r2SCAN meta-GGA run on Mg3Cd4S5Se2 (space group R3m) finished: CBM effective mass = 0.21 m_e
DFT (PBEsol) run on RbBa2TlI6 (space group R3) (remark: doubtful) finished: CBM effective mass = 1.24 m_e
r2SCAN meta-GGA run on Cd4HgS5 (space group I-4m2) finished: CBM effective mass = 0.13 m_e
DFT (PBEsol) run on CdSe2TeZn2 (space group Cmc21) finished: CBM effective mass = 0.08 m_e
r2SCAN meta-GGA run on InLaSSe (space group Pm) finished: CBM effective mass = 0.60 m_e
r2SCAN meta-GGA run on Pb4Sn2SeSTe4 (space group Cm) (remark: doubtful) finished: CBM effective mass = 0.16 m_e
PBEsol+D3(BJ) run on MgSeTeZn (space group Cc) finished: CBM effective mass = 0.13 m_e
DFT (PBEsol) run on Cd4OS3 (space group P-43m) finished: CBM effective mass = 0.05 m_e